1. tetragonal Zr₃Te₂ (space group I4/mmm, tetragonal): LDA net magnetization 0.00 μB per atom
2. tetragonal TiSr₂GeO₆ (space group P4/mmm, tetragonal): r²SCAN net magnetization 0.00 μB per atom
3. monoclinic Sc₃TlK₂O₆ (space group C2/m, monoclinic): HSEsol net magnetization 0.00 μB per atom
4. monoclinic Cu₁₂CaSr₅Si₆Se₂₄ (space group C2, monoclinic): LDA net magnetization 0.00 μB per atom
5. tetragonal Cu₂AgSbSe₄ (space group I4̄2m, tetragonal): r2SCAN+rVV10 net magnetization 0.00 μB per atom
6. rhombohedral Cu₅As₂ (space group R3̄m, rhombohedral): r²SCAN net magnetization 0.00 μB per atom
7. monoclinic KCu₃Ni₃GaP₈O₂₈ (space group P2, monoclinic): r2SCAN+U net magnetization 0.02 μB per atom
8. hexagonal Ti₃O (space group P6₃/mmc, hexagonal): r²SCAN net magnetization 0.00 μB per atom
9. tetragonal TaIrTi₈O₂₀ (space group I4̄, tetragonal): r²SCAN net magnetization 0.00 μB per atom
10. tetragonal GaRbTe₂ (space group I4/mcm, tetragonal): r2SCAN+rVV10 net magnetization 0.00 μB per atom
11. monoclinic Sn₁₂Cu₄Ni₈Zr₇Sc₅ (space group Pm, monoclinic): r²SCAN net magnetization 0.00 μB per atom
12. orthorhombic VTiB₃ (space group Cmcm, orthorhombic): r²SCAN net magnetization 0.00 μB per atom
13. rhombohedral In₃ScTl₄Se₈ (space group R3̄m, rhombohedral): r2SCAN+rVV10 net magnetization 0.00 μB per atom
14. tetragonal TcW₈Si (space group P4mm, tetragonal): r²SCAN net magnetization 0.00 μB per atom
15. NaSr4SiS4 (space group P-421m): r²SCAN net magnetization 0.00 μB per atom
16. monoclinic W₈HgCu₇O₃₂ (space group C2, monoclinic): r2SCAN+U net magnetization 0.02 μB per atom